rev-vdW-DF2 on r²SCAN+rVV10 geometries predicts that the reaction Si-CH3 + NH3 → Si-NH2 + CH4 of one molecule with one Si-CH3 bond in low-k organosilicate glass (SiCOH) with a 2:3 CH3:Si ratio (Si$_{27}$C$_{18}$O$_{45}$H$_{54}$ supercell) (for one representative 1.83 Å Si–C bond, attacked Si coordinated by 3 O and 1 C, leaving C by 3 H and 1 Si, at 108°, 111° and 113° to the breaking bond) (remark: not checked against measurements; the glass is a bond-switching model) has an energy of the pre-reaction complex relative to the gas-phase molecule and the bare glass of -0.19 eV.
PBE0-D3(BJ) on r²SCAN+rVV10 geometries predicts that the reaction Si-N + HBr → Si-Br + H-N of one molecule with one Si-N bond in hydrogenated amorphous silicon carbonitride (SiCN:H) with 39% H (modelled as Si36N22C28H54) (at one 1.79 Å bond picked for a low product, with the attacked Si bonded to 4 N, and the leaving N to 3 Si at angles of 112° and 127° to the bond) (remark: not checked against measurements; the glass is a bond-switching model) has an energy of the pre-reaction complex relative to the gas-phase molecule and the bare glass of -0.42 eV.